Relaxed structures from a DFT study of these cases:
- an O vacancy with added Cl near the interface of amorphous HfO2 on amorphous SiO2
- an O vacancy near the interface of amorphous HfO2 on amorphous SiO2

They can include metastable forms and reference structures, such as a clean host or a free molecule. Learned potentials proposed many of the starting structures, and made any amorphous part.

A periodic cell (ClHf40O149Si35, charge +4, net moment 1 μB), relaxed in r2SCAN:
225
Lattice="11 0 0 0 11 0 0 0 24.3671" pbc="T T T"
O 3.838 5.856 0.009
O 6.986 3.611 0.144
Hf 7.999 7.368 0.08
Si 8.01 2.333 0.156
Hf 3.218 10.686 0.229
O 0.751 8.55 0.476
O 1.136 3.277 0.605
Hf 4.326 7.574 0.871
O 7.096 1.183 0.959
O 9.31 2.811 1.056
Hf 10.57 4.666 1.085
Hf 10.745 10.153 1.192
O 8.718 5.775 1.324
O 6.226 8.093 1.277
O 1.484 0.209 1.359
O 9.02 8.67 1.455
Hf 7.3 10.048 1.528
O 3.926 0.836 1.867
O 3.372 9.236 1.887
Hf 2.216 2.07 2.015
O 9.19 0.166 2.073
O 0.572 5.905 2.376
Hf 5.638 1.907 2.547
O 4.111 3.337 2.484
O 3.424 6.704 2.492
O 7.363 2.966 2.928
O 5.806 10.766 2.888
O 0.294 1.759 2.975
Hf 7.844 4.95 2.975
O 0.238 9.068 2.984
Hf 9.198 1.937 3.101
O 9.758 4.167 3.222
Hf 1.66 7.616 3.269
O 7.662 9.283 3.417
O 1.492 3.465 3.502
O 5.935 5.523 3.451
Hf 3.681 10.436 3.5
Hf 4.008 5.059 3.592
Hf 9.399 8.31 3.551
O 2.549 1.024 3.94
O 8.279 6.657 4.08
O 8.213 0.668 4.426
Hf 0.272 5.063 4.357
O 5.469 1.664 4.529
O 2.782 8.741 4.54
O 2.21 5.894 4.614
O 10.951 7.128 4.598
Hf 6.641 10.269 4.838
Hf 1.151 1.972 5.062
O 10.025 2.374 5.143
O 3.909 3.893 5.3
O 7.547 4.45 5.29
O 4.635 10.295 5.262
Hf 6.653 6.359 5.421
O 6.146 8.316 5.363
O 9.347 9.01 5.507
O 4.577 6.327 5.607
O 0.343 0.155 5.688
O 1.312 3.896 5.901
Hf 9.277 0.302 6.11
O 10.111 5.303 6.058
Hf 4.551 2.179 6.181
Hf 4.213 8.435 6.157
Hf 8.928 3.651 6.443
Hf 9.897 7.311 6.548
O 2.553 1.623 6.593
Hf 2.903 5.255 6.587
O 7.373 10.653 6.715
O 7.913 6.729 7.019
O 8.559 1.813 7.212
O 0.627 8.18 7.23
Hf 0.955 10.177 7.281
O 6.137 2.913 7.401
O 2.96 9.866 7.378
O 5.014 0.702 7.551
O 3.278 7.063 7.585
O 0.216 3.083 7.671
O 3.544 3.764 7.941
O 1.283 5.582 7.9
O 5.16 8.823 7.931
O 9.969 10.373 7.865
Hf 6.956 0.978 8.223
O 8.897 4.339 8.342
O 5.662 5.753 8.419
Hf 1.999 2.278 8.5
O 1.052 0.499 8.825
O 9.791 6.755 8.871
Hf 1.644 7.347 8.913
Hf 5.366 3.813 9.007
Hf 10.825 4.634 9.031
Hf 4.243 10.543 8.987
Hf 7.782 6.104 9.051
Hf 4.79 7.424 9.29
O 3.015 8.92 9.374
O 3.544 1.514 9.586
O 6.228 10.507 9.553
O 8.557 1.058 9.687
O 6.813 7.678 9.765
O 0.424 8.864 9.863
Hf 10.217 10.775 9.876
O 6.105 2.163 10.015
O 1.373 3.437 10.079
O 7.049 4.486 10.083
O 3.12 6.578 10.251
O 0.647 6.088 10.357
Hf 8.082 2.814 10.651
O 9.042 9.257 10.704
O 9.911 3.715 10.762
Hf 10.309 7.591 10.926
Hf 7.044 9.376 10.988
O 4.939 8.456 11.193
O 10.81 0.963 11.32
O 8.601 6.421 11.3
O 4.053 10.739 11.31
Cl 4.299 4.246 11.42
Hf 4.186 1.717 11.569
Hf 0.406 2.752 11.755
Hf 2.195 5.875 11.94
O 7.29 10.869 12.22
Si 4.17 9.417 12.267
O 0.825 7.305 12.432
O 2.382 1.884 12.456
O 7.9 2.421 12.506
Si 8.228 6.801 12.84
O 7.134 8.033 12.802
O 0.987 4.503 12.898
O 2.74 9.098 12.917
O 5.478 1.598 12.988
Si 7.047 1.181 13.134
O 9.603 7.599 13.281
O 3.385 6.359 13.404
O 5.225 9.622 13.491
O 0.422 2.458 13.905
O 7.756 5.687 13.853
Si 0.107 7.314 13.928
Si 1.766 1.538 13.985
O 1.365 10.996 14.052
Si 6.296 8.609 14.167
Si 1.984 9.538 14.314
O 9.575 4.015 14.492
Si 0.202 4.256 14.506
O 7.511 0.918 14.639
O 0.227 5.952 14.7
Si 4.331 6.208 14.708
O 5.549 7.307 14.712
O 0.732 8.578 14.665
O 4.911 4.689 14.759
O 2.878 1.945 15.029
Si 8.329 4.819 15.138
O 7.396 9.331 15.091
O 3.054 9.51 15.493
O 7.153 3.895 15.745
Si 7.934 10.784 15.694
O 0.783 3.916 15.985
Si 5.56 3.917 16.059
O 3.527 6.457 16.086
O 9.509 10.911 16.065
O 5.035 2.403 16.293
O 8.8 5.859 16.288
Si 3.512 1.923 16.537
O 0.513 1.409 16.872
Si 3.498 9.905 16.998
O 7.23 0.059 17.099
O 5.08 9.702 17.123
O 3.297 0.486 17.206
Si 1.036 2.929 17.248
Si 10.178 0.617 17.386
O 2.643 2.936 17.445
O 5.04 4.724 17.375
Si 4.238 6.132 17.519
O 5.399 7.203 17.806
Si 8.967 5.792 17.906
O 9.277 1.745 18.143
O 2.708 8.996 18.05
Si 6.272 10.223 18.065
O 8.892 4.262 18.373
O 10.303 6.568 18.378
O 10.443 10.496 18.528
O 0.305 3.346 18.63
O 3.134 6.385 18.671
O 7.756 6.464 18.68
O 7.019 8.948 18.718
Si 6.534 7.426 18.918
Si 9.74 3.056 18.984
Si 2.676 7.865 19.208
O 5.897 0.191 19.3
O 1.188 7.759 19.744
Si 10.67 7.257 19.795
Si 9.856 10.178 20.011
O 9.782 8.571 20.162
O 8.398 10.822 20.276
O 5.974 7.098 20.399
O 3.668 8.366 20.411
Si 6.921 0.425 20.53
O 9.487 2.899 20.589
O 7.032 2.007 20.809
O 10.448 6.161 20.994
O 10.862 10.851 21.113
Si 4.705 7.495 21.304
Si 8.205 2.806 21.572
O 3.866 6.213 21.814
O 6.266 10.725 21.829
O 7.663 4.264 22.029
O 1.003 7.476 22.507
Si 0.347 0.278 22.572
O 0.887 1.824 22.627
Si 10.63 6.55 22.554
O 5.351 8.339 22.563
O 2.502 4.063 22.814
O 5.104 4.138 22.805
O 8.486 2.018 23.004
Si 3.789 5.071 22.959
Si 6.081 9.717 23.032
O 1.665 10.246 22.964
O 9.378 7.402 23.096
Si 6.601 4.563 23.217
Si 1.855 2.77 23.529
Si 1.562 8.606 23.466
O 10.789 5.333 23.637
O 6.695 6.089 23.69
O 7.469 9.395 23.841
O 10.34 10.923 23.767
O 3.136 8.584 23.859
O 2.95 1.763 24.207
O 5.166 10.376 24.219

A periodic cell (ClHf40O149Si35, net moment 1 μB), relaxed in r2SCAN:
225
Lattice="11 0 0 0 11 0 0 0 24.3671" pbc="T T T"
O 7.005 3.696 0.036
Si 7.965 2.383 0.146
Hf 8.026 7.374 0.135
Hf 3.301 10.798 0.197
O 1.169 3.279 0.541
O 0.763 8.766 0.576
O 7.006 1.28 0.916
Hf 4.319 7.64 0.865
O 9.285 2.814 1.031
Hf 10.576 4.637 1.132
O 6.235 8.043 1.197
O 1.635 0.294 1.251
O 9.018 8.718 1.411
Hf 10.808 10.447 1.389
O 8.7 5.836 1.452
Hf 7.249 10.108 1.482
O 3.975 0.933 1.839
O 3.442 9.318 1.858
O 8.987 0.161 1.987
Hf 2.218 2.136 2.039
O 0.629 5.909 2.264
O 3.437 6.754 2.447
O 4.154 3.417 2.478
Hf 5.641 1.987 2.658
O 0.14 1.416 2.867
O 7.362 3.046 2.947
O 5.821 10.824 2.914
O 0.191 9.18 3.007
Hf 9.219 1.912 3.085
O 9.806 4.147 3.197
Hf 7.891 5.001 3.181
Hf 1.625 7.675 3.198
O 7.527 9.168 3.312
O 1.497 3.492 3.363
Hf 9.329 8.322 3.422
Hf 3.72 10.493 3.479
Hf 4.009 5.126 3.627
O 5.973 5.548 3.59
O 2.529 1.044 3.885
Hf 0.383 5.025 4.3
O 8.344 6.694 4.303
O 8.164 0.628 4.364
O 10.925 7.144 4.41
O 2.752 8.794 4.447
O 5.349 1.716 4.595
O 2.196 6.015 4.554
Hf 6.663 10.145 4.846
Hf 1.114 2.014 4.964
O 9.988 2.351 5.133
O 4.673 10.217 5.209
O 3.894 3.911 5.268
O 9.269 9.116 5.336
O 7.628 4.451 5.402
O 6.147 8.212 5.441
O 4.481 6.324 5.544
O 0.274 0.201 5.643
Hf 6.55 6.255 5.67
O 1.292 3.906 5.769
O 10.167 5.321 5.986
Hf 9.198 0.367 6.076
Hf 4.131 8.402 6.116
Hf 9.844 7.327 6.233
Hf 4.447 2.228 6.301
Hf 9.074 3.644 6.526
Hf 2.779 5.185 6.537
O 2.431 1.643 6.57
O 7.304 10.671 6.704
O 8.043 6.825 7.033
O 8.377 1.864 7.144
O 0.471 8.145 7.115
Hf 0.86 10.177 7.2
O 2.794 9.735 7.304
O 4.891 0.6 7.517
O 5.94 2.922 7.54
O 3.216 7.026 7.481
O 9.855 10.405 7.79
O 0.033 3.038 7.909
O 3.451 3.709 7.88
O 1.228 5.576 7.871
O 5.081 8.784 7.889
O 5.856 5.756 8.017
Hf 6.778 1.012 8.22
O 8.854 4.307 8.423
Hf 1.856 2.273 8.488
O 0.978 0.455 8.744
Hf 1.639 7.454 8.722
Hf 7.825 6.091 8.945
Hf 4.044 10.35 8.903
Hf 5.181 4.067 9.134
Hf 10.871 4.641 9.12
O 9.823 6.6 9.112
Hf 4.822 7.34 9.306
O 3.398 1.367 9.513
O 8.431 1.135 9.64
O 3.15 8.513 9.623
O 6.106 10.491 9.59
O 6.877 7.632 9.73
O 0.425 8.951 9.677
Hf 10.145 10.816 9.782
O 3.825 5.692 9.928
O 5.941 2.263 10.03
O 1.435 3.532 10.127
O 6.944 4.627 10.107
O 0.98 6.243 10.301
Hf 8.057 2.929 10.558
O 9.074 9.25 10.657
O 9.9 3.772 10.841
Hf 10.399 7.601 10.846
Hf 7.054 9.335 10.947
O 10.783 1.048 11.139
O 5.083 8.303 11.244
O 3.937 10.579 11.218
Hf 4.258 1.59 11.385
O 8.806 6.559 11.63
Hf 2.419 5.58 11.739
Hf 0.424 2.763 11.832
Cl 4.506 4.019 11.884
Si 4.163 9.281 12.162
O 7.433 10.795 12.201
O 2.437 1.866 12.307
O 7.839 2.412 12.395
O 0.543 7.237 12.499
O 5.482 1.365 12.887
O 7.165 8.096 12.888
O 2.8 8.807 12.864
Si 7.072 1.123 13.033
O 0.836 4.485 13.082
Si 8.304 6.923 13.107
O 3.306 6.184 13.42
O 5.171 9.648 13.407
O 0.388 2.045 13.739
Si 1.875 1.473 13.822
O 9.463 7.689 13.944
O 7.68 5.738 13.994
Si 0.06 7.401 14.038
O 1.884 10.903 14.025
Si 6.197 8.637 14.136
Si 2.184 9.368 14.265
O 7.54 0.944 14.571
O 9.592 4.136 14.611
Si 0.184 4.537 14.606
O 5.434 7.328 14.641
Si 4.286 6.158 14.677
O 0.808 8.663 14.677
O 4.979 4.69 14.82
O 2.868 2.133 14.894
O 0.326 6.12 14.959
Si 8.295 4.875 15.236
O 7.178 9.385 15.176
O 3.23 9.188 15.472
Si 7.783 10.828 15.691
O 0.779 3.825 15.932
O 7.178 3.883 15.867
Si 5.572 3.892 16.107
O 3.55 6.393 16.11
O 9.335 10.838 16.181
O 5.024 2.376 16.269
Si 3.483 1.907 16.37
O 8.753 5.893 16.421
O 3.261 0.401 16.865
O 0.422 1.329 16.854
Si 3.456 9.816 16.936
O 6.979 0.194 17.038
Si 1.002 2.833 17.183
Si 10.093 0.575 17.419
O 2.604 2.789 17.407
O 5.005 4.644 17.446
O 4.969 9.595 17.377
Si 4.331 6.124 17.503
O 5.62 7.081 17.668
Si 9.004 5.796 18.013
O 2.537 9.054 18.019
Si 6.239 10.241 18.087
O 9.216 1.727 18.175
O 8.894 4.261 18.46
O 10.382 6.517 18.453
O 0.297 3.287 18.575
O 7.128 8.979 18.579
O 10.412 10.503 18.595
O 3.29 6.512 18.677
O 7.883 6.519 18.88
Si 6.621 7.468 18.863
Si 9.747 3.024 18.998
Si 2.687 7.943 19.19
O 5.901 0.135 19.382
O 1.251 7.702 19.808
Si 10.726 7.232 19.868
Si 9.86 10.167 20.087
O 9.849 8.558 20.21
O 5.934 7.246 20.303
O 3.664 8.521 20.365
O 8.372 10.74 20.352
Si 6.934 0.43 20.585
O 9.556 2.86 20.607
O 7.096 2.021 20.737
O 10.514 6.162 21.076
Si 4.686 7.613 21.247
O 10.821 10.885 21.184
Si 8.242 2.813 21.561
O 3.855 6.315 21.729
O 7.696 4.287 21.923
O 6.249 10.857 21.924
O 5.344 8.437 22.493
Si 0.364 0.352 22.628
O 0.93 1.89 22.566
Si 10.639 6.592 22.639
O 0.996 7.537 22.638
O 5.136 4.249 22.667
O 2.529 4.141 22.759
Si 3.812 5.162 22.882
O 1.673 10.314 22.941
O 8.462 2.035 22.988
Si 6.64 4.635 23.115
O 9.382 7.455 23.105
Si 6.123 9.745 23.054
Si 1.919 2.818 23.478
O 6.772 6.16 23.545
Si 1.541 8.723 23.554
O 10.747 5.349 23.681
O 3.139 8.67 23.849
O 7.519 9.396 23.793
O 10.403 0.074 23.868
O 3.066 1.819 24.049
O 3.88 5.938 24.29
O 5.275 10.343 24.314

A periodic cell (ClHf40O149Si35, net moment 1 μB), relaxed in r2SCAN:
225
Lattice="11 0 0 0 11 0 0 0 24.3671" pbc="T T T"
O 7.03 3.702 0.061
Hf 8.05 7.363 0.146
Si 7.984 2.382 0.177
Hf 3.326 10.768 0.213
O 1.212 3.264 0.553
O 0.81 8.744 0.574
O 7.012 1.272 0.92
Hf 4.342 7.606 0.89
O 9.302 2.808 1.066
Hf 10.605 4.612 1.144
O 6.256 8.015 1.205
O 1.655 0.273 1.255
O 9.053 8.726 1.387
Hf 10.826 10.419 1.388
O 8.726 5.847 1.494
Hf 7.265 10.09 1.47
O 3.997 0.893 1.859
O 3.451 9.281 1.874
O 9.002 0.153 1.968
Hf 2.242 2.103 2.056
O 0.668 5.864 2.269
O 4.17 3.38 2.495
O 3.459 6.709 2.464
Hf 5.661 1.956 2.675
O 0.16 1.382 2.881
O 5.843 10.783 2.919
O 7.379 3.02 2.972
O 0.208 9.14 2.998
Hf 9.238 1.885 3.095
O 9.825 4.122 3.216
Hf 7.911 4.98 3.215
Hf 1.645 7.64 3.206
O 7.54 9.109 3.278
O 1.52 3.45 3.396
Hf 9.344 8.268 3.386
Hf 3.744 10.455 3.497
O 5.99 5.498 3.637
Hf 4.023 5.084 3.657
O 2.55 1.002 3.906
O 8.175 0.587 4.347
Hf 0.402 4.984 4.317
O 8.372 6.657 4.335
O 10.937 7.101 4.384
O 2.765 8.753 4.465
O 5.349 1.669 4.601
O 2.205 5.971 4.575
Hf 6.69 10.068 4.832
Hf 1.129 1.965 4.98
O 10.014 2.311 5.148
O 4.7 10.157 5.221
O 3.894 3.862 5.288
O 9.265 9.091 5.279
O 7.662 4.415 5.445
O 6.159 8.145 5.447
O 0.292 0.145 5.648
O 4.475 6.277 5.561
Hf 6.545 6.195 5.735
O 1.285 3.861 5.813
O 10.199 5.296 6.01
Hf 9.214 0.319 6.052
Hf 4.141 8.345 6.134
Hf 9.842 7.306 6.19
Hf 4.451 2.161 6.31
O 2.426 1.598 6.603
Hf 9.113 3.606 6.555
Hf 2.779 5.136 6.562
O 7.312 10.623 6.679
O 8.403 1.815 7.133
O 8.079 6.805 7.053
O 0.473 8.062 7.094
Hf 0.851 10.117 7.223
O 2.781 9.643 7.37
O 4.894 0.529 7.532
O 5.942 2.845 7.533
O 3.213 6.97 7.491
O 9.816 10.284 7.734
O 3.453 3.652 7.868
O 5.105 8.687 7.908
O 0.06 3.046 8.028
O 1.271 5.52 8.013
O 5.865 5.759 7.99
Hf 6.789 0.94 8.197
O 8.862 4.251 8.45
Hf 1.895 2.261 8.502
O 0.854 0.498 8.665
Hf 1.66 7.439 8.738
Hf 7.817 6.022 8.925
Hf 4.072 10.262 8.949
Hf 5.161 3.91 9.186
Hf 10.864 4.631 9.22
O 9.823 6.495 9.248
Hf 4.877 7.258 9.319
O 3.279 1.142 9.461
O 8.453 1.108 9.612
O 0.436 8.962 9.582
O 6.145 10.414 9.579
O 3.189 8.403 9.675
Hf 10.103 10.797 9.709
O 6.91 7.533 9.812
O 5.974 2.156 10.005
O 3.836 5.613 9.99
O 6.934 4.577 10.115
O 1.482 3.595 10.312
Hf 8.025 2.885 10.548
O 1.107 6.325 10.497
O 9.052 9.236 10.591
O 9.878 3.697 10.875
Hf 10.403 7.684 10.877
Hf 7.053 9.297 10.983
O 10.819 0.908 11.141
O 3.931 10.552 11.201
Hf 4.21 1.635 11.293
O 5.104 8.278 11.276
Hf 2.506 5.234 11.575
Hf 0.327 2.619 11.851
O 8.961 6.636 11.879
Cl 4.697 3.968 12.058
Si 4.184 9.289 12.176
O 7.48 10.794 12.172
O 2.401 1.89 12.291
O 7.821 2.391 12.393
O 0.356 7.852 12.57
O 5.449 1.328 12.796
Si 7.024 1.097 12.998
O 1 4.409 12.961
O 7.22 8.163 12.983
O 2.884 8.769 12.971
O 3.278 6.107 13.192
Si 8.376 7.036 13.308
O 5.219 9.719 13.378
Si 1.885 1.474 13.814
O 0.371 2.004 13.759
O 1.916 10.903 14.002
O 7.68 5.848 14.145
Si 0.039 7.609 14.124
Si 6.157 8.673 14.161
O 9.619 4.165 14.303
O 9.432 7.795 14.285
Si 2.266 9.393 14.345
Si 0.215 4.574 14.437
Si 4.214 6.149 14.512
O 5.317 7.355 14.505
O 7.442 0.918 14.555
O 4.965 4.722 14.739
O 0.399 6.154 14.691
O 2.849 2.188 14.871
O 0.942 8.677 14.917
Si 8.372 4.787 15.163
O 7.054 9.397 15.295
O 3.36 9.338 15.529
Si 7.681 10.865 15.733
O 0.705 3.893 15.816
O 7.179 3.863 15.783
O 3.418 6.385 15.916
Si 5.568 3.966 16.044
O 9.235 10.909 16.229
O 4.954 2.485 16.305
Si 3.408 2.022 16.38
O 9.086 5.525 16.41
O 0.319 1.441 16.847
O 3.105 0.537 16.909
Si 3.376 9.962 17.015
O 6.882 0.307 17.06
Si 0.899 2.957 17.114
O 5.04 4.829 17.333
Si 4.204 6.231 17.332
Si 10.015 0.664 17.443
O 2.502 2.946 17.357
O 5.356 7.349 17.523
O 4.821 9.842 17.634
Si 8.965 5.755 17.996
O 2.411 9.114 17.992
O 9.152 1.823 18.215
Si 6.186 10.405 18.182
O 7.686 6.613 18.337
O 0.173 3.472 18.474
O 3.126 6.527 18.502
O 10.267 6.552 18.511
O 7.032 9.084 18.59
O 10.371 10.592 18.61
Si 6.478 7.565 18.664
O 8.735 4.355 18.758
Si 9.694 3.108 19.055
Si 2.611 7.955 19.115
O 5.943 0.302 19.484
O 1.204 7.722 19.805
Si 10.679 7.263 19.897
O 5.913 7.171 20.131
Si 9.866 10.213 20.109
O 9.816 8.601 20.223
O 3.655 8.464 20.262
O 8.396 10.802 20.421
Si 6.985 0.535 20.679
O 9.663 2.857 20.669
O 7.174 2.121 20.809
O 10.495 6.182 21.098
Si 4.715 7.59 21.134
O 10.88 10.883 21.187
Si 8.35 2.862 21.628
O 3.913 6.304 21.7
O 7.822 4.34 22
O 6.303 10.967 22.02
O 5.401 8.49 22.313
Si 0.418 0.335 22.635
O 0.99 1.872 22.582
O 5.205 4.247 22.64
O 1.042 7.502 22.646
Si 10.669 6.581 22.663
O 2.593 4.119 22.763
Si 3.873 5.154 22.86
O 1.724 10.288 22.946
O 8.534 2.05 23.037
Si 6.145 9.741 23.026
Si 6.691 4.645 23.134
O 9.428 7.457 23.142
Si 1.976 2.804 23.494
O 6.78 6.175 23.555
Si 1.591 8.691 23.555
O 10.768 5.326 23.692
O 3.191 8.633 23.848
O 7.527 9.36 23.779
O 10.447 0.05 23.864
O 3.113 1.798 24.075
O 3.931 5.924 24.272
O 5.29 10.276 24.316

A periodic cell (ClHf40O149Si35, net moment 1 μB), relaxed in r2SCAN:
225
Lattice="11 0 0 0 11 0 0 0 24.3671" pbc="T T T"
Si 8.037 2.279 0.127
O 7.024 3.578 0.094
Hf 8.031 7.311 0.128
Hf 3.235 10.652 0.228
O 0.739 8.558 0.475
O 1.16 3.22 0.562
O 7.083 1.121 0.827
Hf 4.345 7.563 0.88
O 9.355 2.726 0.987
Hf 10.597 4.612 1.095
O 8.731 5.675 1.229
O 1.518 0.181 1.288
O 6.264 8.026 1.265
Hf 10.774 10.165 1.27
O 9.062 8.6 1.459
Hf 7.378 10.023 1.536
O 3.981 0.768 1.816
O 3.451 9.232 1.853
O 9.134 0.139 2.012
Hf 2.265 2.046 2.027
O 4.229 3.236 2.241
O 0.58 5.918 2.292
O 3.406 6.681 2.42
Hf 5.712 1.846 2.467
O 7.433 2.85 2.823
Hf 7.81 4.843 2.889
O 5.938 10.759 2.882
O 0.295 1.729 2.998
O 0.244 9.074 3.016
Hf 9.335 1.91 3.112
O 9.798 4.117 3.125
O 1.927 3.677 3.317
O 5.86 5.422 3.292
Hf 1.683 7.591 3.281
Hf 3.837 4.876 3.384
O 7.753 9.25 3.419
Hf 3.777 10.442 3.503
Hf 9.448 8.21 3.61
O 2.591 1.001 3.865
O 8.24 6.583 3.892
Hf 0.425 4.963 4.284
O 2.892 8.752 4.436
O 8.398 0.612 4.478
O 5.5 1.704 4.463
O 2.277 6 4.558
O 0.005 7.106 4.616
Hf 1.168 2.156 4.919
Hf 6.832 10.217 4.895
O 7.453 4.366 5.073
O 4.046 4.015 5.192
Hf 6.586 6.299 5.221
O 4.835 10.253 5.19
O 9.928 2.479 5.305
O 6.308 8.282 5.413
O 4.621 6.39 5.645
O 9.253 8.76 5.604
O 0.373 0.314 5.673
O 1.416 3.954 5.88
O 10.095 5.247 5.912
Hf 4.669 2.345 6.107
Hf 4.291 8.411 6.101
Hf 9.357 0.65 6.259
O 2.705 1.762 6.404
Hf 8.768 3.859 6.444
Hf 2.852 5.314 6.488
Hf 9.975 7.205 6.604
O 7.484 10.785 6.789
O 7.838 6.325 6.892
O 3.036 9.807 6.973
Hf 1.137 10.261 7.152
O 0.615 8.302 7.252
O 8.506 2.045 7.392
O 6.147 3.018 7.485
O 4.921 0.855 7.585
O 3.233 7.081 7.574
O 3.615 3.902 7.794
O 1.147 5.665 7.863
O 5.13 8.803 7.933
O 10.285 10.793 7.961
Hf 6.862 1.043 8.302
Hf 2.302 2.314 8.301
O 0.442 2.816 8.384
O 9.127 4.528 8.376
O 5.561 5.755 8.57
O 2.05 0.344 8.682
Hf 4.021 10.406 8.732
O 9.518 7.138 8.818
Hf 7.667 6.082 8.927
Hf 1.669 7.457 8.909
Hf 5.254 3.794 9.154
Hf 10.982 4.542 9.163
Hf 4.711 7.428 9.375
O 3.058 8.824 9.502
O 6.086 10.528 9.527
O 3.715 2.321 9.747
O 8.513 1.009 9.775
O 6.806 7.676 9.79
O 0.389 9 9.892
Hf 10.187 10.78 9.939
O 7.13 4.45 10.01
O 6.17 2.153 10.093
O 0.546 6.267 10.248
O 3.073 6.455 10.281
Hf 8.112 2.804 10.673
O 1.53 3.988 10.72
Hf 10.141 7.653 10.737
O 8.967 9.354 10.785
O 9.926 3.683 10.853
Hf 6.937 9.429 10.927
O 0.133 1.029 11.039
O 4.965 8.519 11.228
O 3.925 10.864 11.293
O 8.641 6.497 11.537
Hf 4.219 1.83 11.632
Cl 4.616 4.394 11.681
Hf 1.987 5.714 11.822
Hf 0.403 2.771 11.922
Si 4.084 9.499 12.173
O 7.178 10.878 12.243
O 2.435 2.024 12.519
O 7.958 2.395 12.546
O 0.481 7.138 12.456
O 7.028 8.091 12.848
O 2.715 8.924 12.803
Si 8.167 6.91 13.016
O 5.493 1.689 13.099
Si 7.033 1.199 13.152
O 0.797 4.454 13.249
O 3.1 6.21 13.446
O 5.061 9.717 13.485
O 0.272 1.999 13.804
O 9.377 7.705 13.761
O 7.61 5.729 13.946
Si 1.782 1.522 13.966
Si 10.956 7.409 13.98
Si 6.091 8.639 14.123
O 1.889 10.953 14.099
Si 2.103 9.396 14.246
O 0.683 8.716 14.543
O 5.301 7.325 14.593
O 7.524 0.902 14.654
O 9.522 4.146 14.699
Si 0.099 4.578 14.737
Si 4.138 6.161 14.661
O 4.823 4.68 14.791
O 0.179 6.188 14.991
O 2.718 2.2 15.062
Si 8.185 4.892 15.224
O 7.14 9.327 15.152
O 3.084 9.138 15.492
Si 7.791 10.738 15.71
O 7.058 3.89 15.806
O 0.722 3.898 16.06
Si 5.456 3.884 16.066
O 3.45 6.394 16.121
O 9.362 10.767 16.147
O 4.954 2.356 16.29
O 8.585 5.943 16.4
Si 3.42 1.893 16.481
O 0.395 1.346 16.845
O 3.208 0.365 16.906
Si 3.424 9.778 16.934
O 7.05 0.084 17.093
Si 0.966 2.835 17.258
O 4.974 9.587 17.255
Si 10.081 0.544 17.389
O 4.914 4.626 17.417
O 2.558 2.765 17.542
Si 4.238 6.1 17.504
O 5.525 7.056 17.683
Si 8.905 5.773 17.977
O 9.178 1.684 18.134
O 2.585 9.023 18.077
Si 6.204 10.17 18.09
O 8.852 4.212 18.333
O 10.279 6.51 18.396
O 0.239 3.247 18.643
O 10.418 10.472 18.557
O 3.213 6.45 18.701
O 7.029 8.897 18.652
O 7.785 6.422 18.901
Si 6.528 7.381 18.897
Si 9.668 2.992 18.964
Si 2.641 7.888 19.23
O 5.844 0.094 19.359
O 1.16 7.687 19.744
Si 10.642 7.203 19.819
Si 9.835 10.139 20.04
O 9.766 8.53 20.165
O 5.841 7.115 20.321
O 8.363 10.764 20.266
O 3.586 8.41 20.457
Si 6.898 0.376 20.556
O 9.444 2.855 20.561
O 7.005 1.967 20.768
O 10.436 6.111 21.006
O 10.823 10.82 21.135
Si 4.636 7.501 21.309
Si 8.169 2.769 21.555
O 3.826 6.195 21.794
O 6.276 10.708 21.871
O 7.638 4.234 21.974
O 0.984 7.454 22.506
O 5.362 8.313 22.525
Si 0.346 0.237 22.6
O 0.898 1.781 22.595
Si 10.626 6.506 22.577
O 2.519 4.016 22.779
O 5.115 4.13 22.762
O 8.479 1.974 22.95
Si 3.786 5.044 22.949
O 1.659 10.198 22.919
O 9.368 7.36 23.08
Si 6.109 9.663 23.057
Si 6.61 4.548 23.199
Si 1.88 2.715 23.512
Si 1.55 8.582 23.473
O 10.813 5.275 23.608
O 6.707 6.073 23.645
O 3.129 8.531 23.837
O 7.503 9.337 23.823
O 10.347 10.893 23.792
O 3 1.708 24.122
O 5.182 10.293 24.219
O 3.854 5.828 24.352
